Q: What does HSE06 on r2SCAN geometries give for a Zn atom (bonded to 5 O; 3.07 Å from the defect) at interstitial H (charge +1; as a hydroxyl; nearest metals Zn at 2.4 Å, Zn at 2.5 Å, Zn at 2.5 Å, In at 2.6 Å and In at 2.7 Å) in amorphous In-Ga-Zn oxide (In:Ga:Zn = 5:1:3) (remark: such values missed their lab check; a learned potential made the glass; the structure isn't a minimum in HSE06; includes a lasting rearrangement of the glass)?
A: The C_Q (e²qQ/h) of ⁶⁷Zn is 14.1 MHz.

Task: estimate the DFT-HSE06 result for the (La$_{Zr}$ + Ti$_{Hf}$) complex in HfZrO$_{4}$ (Pc) (polar orthorhombic phase, Hf and Zr in alternate (001) planes, charge 0, spin 1/2, about C1 symmetry, nucleus: O with 2 Zr at 2.04 to 2.17 Å and 1 Hf at 2.13 Å, 2.71 Å from the atom with the most spin) (remark: a lower, rearranged state exists).
Answer: isotropic ¹⁷O HFCC -2.24 MHz, ¹⁷O anisotropic HFCC A$_{aniso}$ (A∥ = A$_{iso}$ + 2A_aniso) -3.34 MHz, ¹⁷O quadrupole coupling constant 1.54 MHz, η 0.70, atomic spin population (Voronoi partitioning) 0.017 electrons and p-orbital spin population in the atom's PAW sphere 0.016 electrons

Task: estimate the r2SCAN+rVV10 result for the reaction Si2H6(g) + H* → SiH3* + SiH4(g) (exchange with a surface group; the molecule's Si atom gives one of its own H atoms to the leaving group, and takes the surface's) at a surface Sn atom next to Ge on H/Ge(001)-(2×1) (2.56 nm² cell) (remark: not checked against measurements).
Answer: binding energy before reaction (negative if bound) -0.35 eV, E$_{rxn}$ (separated products vs. separated reactants) -0.46 eV, reaction energy excluding product desorption (separated reactants to adsorbed products) -0.65 eV and desorption energy of the gaseous product 0.19 eV

Task: estimate the DFT-r2SCAN result for Br trapped at a vacancy of Al in AuAl2 (Fm-3m) (Br next to 4 Au and 6 Al).
Answer: shortest Br-Au interatomic distance 2.78 angstrom, shortest Br-Al interatomic distance 3.13 angstrom and off-centre distance of bromine from the closest ideal aluminum site (vacated) 0.00 angstrom

Q: What does RPBE on r2SCAN geometries give for Rh migration by the vacancy mechanism in Ti2AlC (P63/mmc) (on Al's site, paired with a vacancy of Al) (remark: not checked against measurements; activation energies built on it missed their lab check)?
A: The migration barrier within the (001) plane is 0.83 eV and the energy of the highest solute–vacancy exchange transition state above the lowest-energy solute–vacancy pair is 0.26 eV.

Task: estimate the ωB97X-D3(BJ) result for the transition state of the gas-phase ligand metathesis of InF$_{3}$ with SiH(CH$_{3}$)$_{3}$ yielding InHF$_{2}$ and SiF(CH$_{3}$)$_{3}$ (singlet path).
Answer: breaking In–F bond length 2.07 angstrom, Mayer bond order of the breaking In–F bond 0.43, breaking Si–H bond length 1.77 angstrom, Mayer bond order of the breaking Si–H bond 0.45, d(In–H) of the forming bond 1.80 angstrom and MBO of the forming In–H bond 0.50

Task: estimate the DD-PBE0 on HSE06 geometries result for the (As$_{Ga}$ + v$_{Ga}$) complex in GaAs (charge -2, spin 1/2, about Cs symmetry, nucleus: As with 3 Ga at 2.47 to 2.51 Å and 1 As at 2.54 Å, 4.19 Å from the atom with the most spin, mean of 2 alike).
Answer: eQV_zz/h at the ⁷⁵As nucleus 112 MHz and atomic spin population (Voronoi partitioning) 0.135 electrons

Q: What does optB88-vdW//rev-vdW-DF2 give for adsorbed MoO$_{2}$I$_{2}$ on Mo(321) with preadsorbed NH at 12.6 per nm² (1.11 nm² cell) (remark: the same calculation in rev-vdW-DF2 missed its lab check on clean surfaces; it may split as it lands)?
A: The adsorption energy ΔE$_{ads}$ (exothermic negative) is -4.14 eV.

Q: What does r2SCAN + harmonic transition-state theory give for a •N=Si2 center near the interface of Si$_{3}$N$_{4}$ on Si(001) (1.6 Å into the amorphous Si3N4 from interface 1, total charge +1, reaction: N-H → bare N + H in a nearby bond) (remark: one path at one site in one model; the bonds that change differ from those named; the products have a lower arrangement; a carrier stays in the bands, so the reacting atoms have another charge; only H's modes are counted; no tunnelling; not checked against measurements)?
A: The reverse-rate isotope ratio, H over D, at T = 125 °C is 1.8 and the reverse-rate isotope ratio, H over D, at T = 400 °C is 1.6.

Task: estimate the DFT-HSE06 result for Hf on Si's site next to a vacancy of N in beta-Si3N4 (P63/m) (charge -2, spin 1/2, on the N site with 3 Si at a mean 1.74 Å, about Cs symmetry, nucleus: Si with 4 N at 1.68 to 1.75 Å, 3.29 Å from the atom with the most spin).
Answer: atomic spin population (Voronoi partitioning) 0.008 electrons, local s-channel spin population (PAW-sphere projection) 0.004 electrons and p-orbital spin population in the atom's PAW sphere 0.004 electrons

Q: What does ωB97M-V/SMD//B3LYP-D4 give for the oxidative attack of H$_{2}$O$_{2}$ on the Si–Si bond of the SiGe model cluster SiF$_{3}$-Si(GeH$_{3}$)$_{3}$ in aqueous solution (3 further explicit waters, etchant at 1 mol/L, multistep oxidation) (remark: this method missed its lab check; the change with temperature is unreliable)?
A: The Gibbs free energy of activation ΔG‡ at 80 °C for the greatest climb from the reactants or any previously reached minimum is 79.4 kJ mol⁻¹ and the lg(k/s⁻¹) per bond from Eyring theory at 80 °C and c(etchant) = 1 mol/L is 1.1.

Task: estimate the r2SCAN+rVV10 on rescaled r2SCAN geometries result for the bound C–vacancy pair, with the vacancy on the N site, in HfN (Fm$\bar{3}$m) (C next to 6 Hf) (remark: not checked against measurements).
Answer: interstitial C–vacancy binding energy without zero-point correction (positive = attractive) 6.42 eV and E$_{b}$(C–vacancy) for interstitial C (positive = bound, incl. r²SCAN ZPE) 6.42 eV